neodymium-doped wurtzite AlN (33.3% of cation sites) (relaxed lattice parameters and positions (zero stress), one Al32Nd16N48 SQS, no configurational averaging) was studied in DFT (LDA), where its clamped static relative permittivity perpendicular to the c axis equals 13.01 and its static dielectric constant along c at fixed strain equals 15.44. lutetium-doped wurtzite AlN (16.7% of cation sites) ((0001) film, equibiaxial strain -3%, one SQS realization, cell contents Al40Lu8N48) was studied in r²SCAN+rVV10 (remark: not checked against measurements), where its clamped static relative permittivity perpendicular to the c axis equals 8.32 and its static dielectric constant along c at fixed strain equals 9.82. wurtzite ZnS with Cd on 25% of the cation sites (stress-free, one quasi-random Zn36Cd12S48 cell) was studied in DFT (LDA) (remark: not checked against measurements), where its clamped static relative permittivity perpendicular to the c axis equals 8.79, its static dielectric constant along c at fixed strain equals 9.31, its ε∞ (E ⊥ c) equals 6.18 and its out-of-plane optical dielectric constant (parallel to c) equals 6.30. (Mg, Ta)-codoped w-AlN with Mg on 16.7% and Ta on 8.33% of cation sites ((0001) film, equibiaxial strain -2%, one SQS realization, cell contents Al36Mg8Ta4N48) was studied in DFT-PBEsol (remark: not checked against measurements), where its clamped static relative permittivity perpendicular to the c axis equals 8.82 and its static dielectric constant along c at fixed strain equals 10.50. wurtzite GaN with Sc on 41.7% of the cation sites (stress-free, one quasi-random Ga28Sc20N48 cell) was studied in DFT (LDA) (remark: not checked against measurements), where its clamped static relative permittivity perpendicular to the c axis equals 11.20 and its static dielectric constant along c at fixed strain equals 14.25. Within DFT (LDA), wurtzite GaN with Ca on 8.33% of the cation sites and Sn on 8.33% of the cation sites (stress-free, one quasi-random Ga40Ca4Sn4N48 cell) (remark: not checked against measurements) is found to have a clamped static relative permittivity perpendicular to the c axis of 10.57 and a static dielectric constant along c at fixed strain of 12.09. Within DFT-PBEsol, (Zn, Si)-codoped w-Al0.75Sc0.25N with Zn on 8.33% and Si on 8.33% of cation sites (relaxed lattice parameters and positions (zero stress), one Al28Sc12Si4Zn4N48 SQS, no configurational averaging) is found to have a clamped static relative permittivity perpendicular to the c axis of 10.09 and a static dielectric constant along c at fixed strain of 13.58. Within DFT (r2SCAN), boron-doped wurtzite Al0.67Sc0.33N (16.7% of cation sites) ((0001) film, equibiaxial strain -3%, one SQS realization, cell contents Al24Sc16B8N48) (remark: not checked against measurements) is found to have a clamped static relative permittivity perpendicular to the c axis of 11.03 and a static dielectric constant along c at fixed strain of 15.85. Within DFT-PBEsol, magnesium-doped wurtzite ZnO (50% of cation sites) ((0001) film, equibiaxial strain +2%, one SQS realization, cell contents Zn24Mg24O48) (remark: not checked against measurements) is found to have a clamped static relative permittivity perpendicular to the c axis of 7.54 and a static dielectric constant along c at fixed strain of 9.31. (Zn, Ta)-codoped w-AlN with Zn on 4.17% and Ta on 2.08% of cation sites (relaxed lattice parameters and positions (zero stress), one Al45Zn2TaN48 SQS, no configurational averaging) was studied in DFT (LDA), where its clamped static relative permittivity perpendicular to the c axis equals 8.41 and its static dielectric constant along c at fixed strain equals 10.12. Within r²SCAN+rVV10, wurtzite Al0.67Sc0.33N with In on 16.7% of the cation sites (stress-free, one quasi-random Al24Sc16In8N48 cell) is found to have a clamped static relative permittivity perpendicular to the c axis of 9.94 and a static dielectric constant along c at fixed strain of 13.19. wurtzite Al0.67Sc0.33N with Ge on 6.25% of the cation sites and compensating vacancies on 2.08% of the cation sites (stress-free, one quasi-random Al28Sc16Ge3N48 cell) was studied in hybrid DFT (HSE06), where its clamped static relative permittivity perpendicular to the c axis equals 9.46 and its static dielectric constant along c at fixed strain equals 13.16. Within DFT (r2SCAN), magnesium-doped wurtzite ZnO (33.3% of cation sites) ((0001) film, equibiaxial strain 0%, one SQS realization, cell contents Zn32Mg16O48) (remark: not checked against measurements) is found to have a clamped static relative permittivity perpendicular to the c axis of 7.34 and a static dielectric constant along c at fixed strain of 8.31. wurtzite GaN with Gd on 8.33% of the cation sites ((0001) film at +3% biaxial strain, one quasi-random Ga44Gd4N48 cell) was studied in DFT (r2SCAN) (remark: not checked against measurements), where its clamped static relative permittivity perpendicular to the c axis equals 11.41 and its static dielectric constant along c at fixed strain equals 12.34. Within DFT (r2SCAN), yttrium-doped wurtzite Al0.75Sc0.25N (8.33% of cation sites) ((0001) film, equibiaxial strain +3%, one SQS realization, cell contents Al32Sc12Y4N48) (remark: not checked against measurements) is found to have a clamped static relative permittivity perpendicular to the c axis of 10.31 and a static dielectric constant along c at fixed strain of 15.81. antimony-doped wurtzite AlN (8.33% of cation sites) (relaxed lattice parameters and positions (zero stress), one Al44Sb4N48 SQS, no configurational averaging) was studied in DFT (LDA), where its clamped static relative permittivity perpendicular to the c axis equals 10.88 and its static dielectric constant along c at fixed strain equals 13.17.